First-principles data

Within r²SCAN on r²SCAN+rVV10 geometries, the adsorbed product of the step O-SiMe2(NMe2)* → O-SiHMe2* + MeN=CH2 (earlier: SiMe2(NMe2)2 binds at O-H and loses NMe2 as HNMe2) on SiO2(101) (α-cristobalite, single SiOH: 4.9 nm⁻²) (coverage = 0.61/nm2) (remark: the product may have lower forms) is found to have a vacuum-level shift upon adsorption (vs. the adsorbate-free surface) of -0.39 eV.